rev-vdW-DF2 predicts that an ordered monolayer of the amine C8H19N (R-NH2 → RNH2*, R = octyl) on bare rutile GeO2(110) (3.74 molecules per nm², 2 per cell) (remark: this kind of calculation missed its lab check; sensitive to the slab's thickness; such changes were mostly too negative) has a change in work function on coating (the step in the vacuum level, with no band bending) of -3.23 eV. HSE06-D3(BJ)//r2SCAN+rVV10 predicts that the ligand transfer F* + SiCl3(CH3) → Cl* + SiFCl2(CH3), which hands Cl to a top Ga atom (originally bonded to 5 F) on fivefold-coordinated site on GaF3(01-12) (2.01 nm² surface cell) (remark: r2SCAN+rVV10 missed its lab check on barriers) has an activation barrier (from the adsorbed state) of 0.46 eV, a transition-state energy (relative to the separated reactants) of -0.34 eV and a reverse barrier (from the adsorbed products) of 0.91 eV. r2SCAN with HSE06 band edges gives the Cd_Al defect in GaAl3P4 (P-43m) (ordered alloy) (remark: this method missed its lab check) a highest stable charge of 0.00 e and a lowest stable charge of -1 e. RPBE//rev-vdW-DF2 gives the reaction Ru(Me-amd)2(CO)2* → Ru(CH3NC(CH3)NCH2)(Me-amd)(CO)2* + H* on Ru(10-15) precovered with 5.9 O per nm² (1.69 nm² cell, Me-amd: N,N'-dimethylacetamidinate) (remark: the layer rearranges into a higher form than its reference, and a lower one may exist; the search may have missed a lower arrangement of the layer; the reactant is unbound in this method, so this means little) an activation barrier from the adsorbed reactant of 1.04 eV. DD-r2SCAN predicts that interstitial Rh in zinc-blende GaAs (F-43m) (in its lowest form at each charge) has a relaxation volume (charge +1, Fermi level at the valence band top) of 10.4 Å³, a relaxation volume (charge +1, Fermi level at the conduction band bottom) of 28.7 Å³, a slope of the formation energy with tensile biaxial strain in the (001) plane (charge +1, Fermi level at the valence band top) of -56 meV/% and a slope of the formation energy with tensile strain under uniaxial stress along [110] (charge +1, Fermi level at the valence band top) of -27 meV/%. r2SCAN on r2SCAN+rVV10 geometries predicts that a surface Si atom (bonded to 2 Si, and to 2 O of the adsorbate; 0.9 Å above the adsorbate-free surface's top heavy atom) beside intact adsorbed RuO4 on Si(110), with one H on each top Si atom (coverage 0.80 per nm²) (remark: at best metastable, as a reacted form is lower; a bond of the surface opens) has a Bader charge of Si (ground state) of 1.47 e and a Bader charge of Si (with the core hole, counting its charge) of 0.76 e. r2SCAN+rVV10 predicts that Pd_5 on clean ZrN(100) (most stable cluster geometry obtained, surface reaction not included) (remark: this method missed its lab check; the program warned about an electronic state) has a binding energy per atom against isolated adatoms (positive if bound) of 0.52 eV, an energy to detach one atom as an isolated adatom of 0.91 eV, a binding energy per atom against free atoms (positive if bound) of 3.99 eV and an energy to split into adsorbed clusters of 3 and 2 atoms of 1.19 eV. ωB97M-V//ωB97X-D3(BJ) predicts that the gas-phase oxidative addition RhH(CO)3 + PH3 → RhH2(PH2)(CO)3 (remark: this method missed its lab check on activation energies) has an activation enthalpy at 298 K (from separated reactants, singlet path) of 5.3 kJ/mol. PBE0-D3(BJ)/SMD//B3LYP-D4 gives H3PO4-mediated Ge–O bond scission in the GeO2 model cluster Ge(OH)3-OGe(OH)3 in water (explicit solvation by 6 further H2O, 1 mol dm⁻³ etchant, associative mechanism as an alternative to the lowest route found) (remark: this method missed its lab check; rough, as a constrained structure stands in for a saddle) a Gibbs energy barrier at 25 °C (largest rise from the reactants or any minimum reached first) of 42.9 kJ/mol. r2SCAN+rVV10 predicts that a Cl atom (bonded to Mo; accepting 2 H bonds from O; one of 5 alike) of intact adsorbed MoCl5 on amorphous SiO2 with 4.1 OH groups/nm² (adsorbed at a surface density of 0.69 × 10¹⁴ per cm²) (remark: one small patch, and a learned potential made the glass; the surface is metastable, as it has a lower form) has a bond length Cl-Mo of 2.35 Å, a shortest hydrogen-bond length from H to its acceptor (accepted from O) of 2.43 Å and a height above the adsorbate-free surface's top heavy atom of 1.6 Å. ωB97M-V/SMD//B3LYP-D4 with no outer waters predicts that the equilibrium [Ru(C3H2O4)2(H2O)2]⁻ + C3H2O4²⁻ ⇌ [Ru(C3H2O4)3]³⁻ + 2 H2O in aqueous solution (ligand, in any protonation state: malonate) (remark: this method missed its lab check; the method's mean absolute error on like measurements is 9.3 log units) has a log10 of the binding constant at 25 °C of 13.1 and a standard Gibbs energy of reaction at 25 °C of -75.0 kJ/mol. HISS gives an O vacancy close to the SiO2/Si0.25Ge0.75(001) interface, with unstrained Si0.25Ge0.75 (site in the amorphous SiO2 film, 1.5 Å off interface 1, CN = 2 (Si)) (remark: one site in one model; shallow levels aren't counted) a stable charge across the gap of Si0.25Ge0.75 of 0.00 e.